First-principles data

| Formula | Symmetry | System | Method | Result |
|---|---|---|---|---|
| Mo₂IrRh | Pmm2, No. 25 | neutral Mo antisite on the Rh site (Mo_{Rh}), 32-atom cell | HSE06 hybrid DFT | density of states within about 0.4 eV of the Fermi level 0.653 states/eV per atom |
| SnSi3C | Imm2 | Ga substituting for C (next to 4 Sn), 1 in 10 | r2SCAN meta-GGA | density of states within about 0.4 eV of the Fermi level 0.073 states/eV per atom |
| ZrCuSn | P31m, No. 157 | neutral Cu self-interstitial (Cuᵢ), 27-atom cell | r2SCAN meta-GGA | density of states within about 0.4 eV of the Fermi level 0.466 states/eV per atom |
| ZrFeGa₅ | P4/mmm, No. 123 | neutral Fe vacancy defect (Vac_{Fe}), 28-atom cell | HSE06 hybrid DFT | density of states within about 0.4 eV of the Fermi level 0.268 states/eV per atom |
| ScHfIrCu | F-43m, No. 216 | Hf-site Mo (Mo_{Hf}), 1 in 8 | BEEF-vdW | density of states within about 0.4 eV of the Fermi level 0.717 states/eV per atom |
| ScMnNi3Cu3 | R3 | - | SCAN+rVV10 | density of states within about 0.4 eV of the Fermi level 0.543 states/eV per atom; spin polarisation near the Fermi level -8.12 %; largest spin moment on one atom 3.955 μB |
| TaIrCoAl | P4mm, No. 99 | Ta-site Hf (Hf_{Ta}), 1 in 8 | r2SCAN meta-GGA | density of states within about 0.4 eV of the Fermi level 0.587 states/eV per atom |
| TiVW₄N₆ | Pm, No. 6 | neutral W vacancy defect (Va_{W}) (site 2 of 4), 24-atom cell | r2SCAN+SOC | density of states within about 0.4 eV of the Fermi level 0.175 states/eV per atom |
| tungsten hemiboride | I4/mcm, No. 140 | B-site Al (Al_{B}), 1 in 8 | r2SCAN meta-GGA | density of states within about 0.4 eV of the Fermi level 0.512 states/eV per atom |
| CaPd₂Ga₃ | P6/mmm, No. 191 | Ga-site Al (Al_{Ga}), 1 in 18 | GGA-PBEsol | density of states within about 0.4 eV of the Fermi level 0.434 states/eV per atom |
| Ti₅In₁₁ | P4mm, No. 99 | In-site Ge (Ge_{In}) (site 6 of 7), 1 in 22 | DFT-LDA | density of states within about 0.4 eV of the Fermi level 0.607 states/eV per atom |
| PtAlO₄ | I4₁md, No. 109 | - | HSE06 hybrid DFT | density of states within about 0.4 eV of the Fermi level 0.387 states/eV per atom |
| Pd9Sn2Pb | P-3m1 | - | SCAN | density of states within about 0.4 eV of the Fermi level 0.462 states/eV per atom |
| Y₂Ni₃ZnGa₄ | P-4m2, No. 115 | neutral Ni antisite on the Y site (Ni_{Y}), 30-atom cell | r2SCAN meta-GGA | density of states within about 0.4 eV of the Fermi level 0.599 states/eV per atom |
| InGa₂AsSb₂ | P3m1, No. 156 | Sb-site Se (Se_{Sb}) (next to 1 Ga and 3 In), 1 in 8 | GGA-PBEsol | density of states within about 0.4 eV of the Fermi level 0.159 states/eV per atom |
| RhCo₃ | P6₃/mmc, No. 194 | neutral Rh antisite on the Co site (Rh_{Co}), 24-atom cell | r2SCAN meta-GGA | density of states within about 0.4 eV of the Fermi level 0.817 states/eV per atom; spin polarisation near the Fermi level -58.02 %; net spin moment of the cell 37.68 μB; largest spin moment on one atom 2.022 μB |